Computed values

| Formula | Symmetry | Case | Theory | Result |
|---|---|---|---|---|
| tetragonal Cs₂PbCdBr₆ | P4/mmm, no. 123 | - | DFT-PBE | CBM effective mass 0.30 m0 |
| rhombohedral In₂SiS | R3m, no. 160 | - | DFT (LDA) | heat of formation -0.11 eV/atom |
| rhombohedral Nb₄C₃ | R3̄m, no. 166 | N_C (site 2 of 2), sublattice concentration 1/12 | PET-OMat-S (machine-learned potential) | ΔE_sub -1.16 eV |
| BiSc₃Se₂S₄ | - | ultrathin sheet | DFT-PBE | theoretical energy band gap 1.68 eV |
| rhombohedral Al₄P₂AsSb | R3m, no. 160 | (112̄0) surface plane, 8.1 Å slab | DFT-PBE | surface energy 0.62 J m⁻² |
| ScBiO2Se | Cmcm | - | rev-vdW-DF2 | hole conductivity effective mass (directional harmonic mean) 0.476 m0 |
| trigonal W₂Se₃Te | P3m1, no. 156 | P_Te, dopant: P, 11.1% | PBE+D3(BJ) | unit-cell parameter a 3.326 Å; lattice parameter c 12.96 Å; average distance from the dopant site to its 3 nearest neighbors 2.440 Å; relative variation of the volume per atom -0.862 % |
| trigonal HfNbCrN₃ | P3m1, no. 156 | - | DFT-PBE | isotropic shear modulus μ (Hill approximation) 97.67 GPa; VRH Young's modulus 256.4 GPa; c11 472.4 GPa; c12 199.5 GPa; c13 123.5 GPa |